First-principles data

| Crystal | Symmetry | System | Method | Remark | Result |
|---|---|---|---|---|---|
| Sc4Be6NaSi12O36 | P6/m | - | DFT-r2SCAN | - | rigidity modulus 70 GPa; modulus of elasticity in tension 185 GPa |
| MgCuAgSiTe3Se | Pc | - | a search for surface states (r2SCAN+rVV10) | - | calculated band gap narrowing due to unoccupied surface states 0.07 eV; calculated energy by which filled surface states extend into the bandgap 0.00 eV; calculated total in-gap energy width of surface states 0.07 eV |
| MgBe2P2O8 | P21/c | - | DFT-r2SCAN | - | decomposition energy ΔEd (compound minus competing phases) -7 meV/atom |
| Rh16Sc6Si7 | Fm-3m | - | DFT-r2SCAN | - | net spin moment 0.0 Bohr magnetons per atom |
| Ge15As8Te3Br | Pm-3n | - | r2SCAN+rVV10 | - | volume per atom 22 Å³/atom |
| TlZnB5O10 | P21/c | - | DFT-r2SCAN | - | net spin moment 0.0 Bohr magnetons per atom |
| Mg2Ca7Te4Se5 | Imm2 | - | DFT-r2SCAN | - | heat of formation -1.9 eV per atom |
| CdMg8Na7OF23 | Pm | (10-1)-oriented surface | DFT-r2SCAN | - | γ_surf 0.7 J/m2 |
| Pt11Ni3 | P2/m | - | DFT-r2SCAN | the magnetic order is undecided | largest atomic magnetic moment 1.13 μ_B; net magnetization 0.00 T; spin polarization ratio at the Fermi energy (absolute value) 0.00 %; energy change from FM to the most stable non-FM ordering -2 meV per magnetic atom |
| PtW | R-3m | - | DFT-r2SCAN | - | heat of formation 0.0 eV per atom |
| ReInO4 | I41/a | - | DFT-r2SCAN | - | volume per atom 18 Å³/atom |
| Ta2Sb | P4/nmm | - | r2SCAN+rVV10 | - | rigidity modulus 45 GPa; modulus of elasticity in tension 111 GPa |
| Pt3Ni2 | P-1 | (001)-oriented surface | DFT-r2SCAN | on (001), next to Pt | energy barrier for dissociating gaseous CH4 on the surface (r²SCAN) 1.09 eV; activation barrier Ea for CH4(ads) dissociation calculated with the r2SCAN functional 1.17 eV; r2SCAN transition-state energy for CH4 dissociation 1.09 eV; r2SCAN dissociative adsorption energy of CH4 (adjacent fragments) 0.43 eV |
| AlAgSiTe4 | I-4 | - | r2SCAN+rVV10 | - | heat of formation -0.3 eV per atom |
| SnKBr3 | Pnma | - | DFT-HSE06 | - | calculated VBM–CBM gap 1.9 eV |
| Co11Fe7 | Cmmm | - | DFT-r2SCAN | - | largest atomic magnetic moment 3.08 μ_B; net magnetization 2.35 T; spin polarization ratio at the Fermi energy (absolute value) 44 %; energy change from FM to the most stable non-FM ordering 89 meV per magnetic atom |
| Sn3ZrO8 | P21212 | - | DFT-PBEsol | - | net spin moment 0.0 Bohr magnetons per atom |
| Zn8MgCuS9Cl | Pmc21 | - | r2SCAN+rVV10 | - | heat of formation -1.0 eV per atom |
| Pt3Sc2Sm3 | P63/mcm | - | DFT-r2SCAN | - | K0 81 GPa |
| AsS3 | R32 | - | G₀W₀@r2SCAN (with r2SCAN's spin-orbit coupling added) | - | calculated smallest direct gap from G0W0 with spin-orbit coupling 3.73 eV; calculated difference between the direct and fundamental band gaps (G0W0+SOC) 0.00 eV |
| TiTaC2 | I41/amd | - | DFT-r2SCAN | - | net spin moment 0.0 Bohr magnetons per atom |
| TaMo4Si | P42/mmc | - | DFT-r2SCAN | - | volumetric mass density 10.63 g/cm³; decomposition energy ΔEd (compound minus competing phases) 135 meV/atom; energy of cohesion 6.03 eV per atom; electronic DOS g(EF) 0.68 per eV per atom |
| MoB2O6 | Pbcm | (100) surface | r2SCAN+U+rVV10 | - | IP 8.2 eV |
| MoV2TiO10 | P21 | - | G₀W₀@r2SCAN, before the exciton | - | calculated QP gap Eg (G₀W₀, no e–h interaction) 3.47 eV |